DFT results

We ran OFR2 on HgLi2GeS3Se (Cm) (remark: doubtful) and found that its reciprocal of the direction-averaged inverse hole effective mass is 0.580 m0. We ran vdW-DF2 on ScBi3Sb2S9 (P3m1) and found that its reciprocal of the direction-averaged inverse hole effective mass is 1.543 m0. We ran PBEsol on Sn2Cd3Se3TeS (Cm) and found that its reciprocal of the direction-averaged inverse hole effective mass is 1.199 m0. When Ga7AlN8 (Cm) (at 4 GPa) is calculated with PBEsol, the reciprocal of the direction-averaged inverse hole effective mass is 0.543 m0.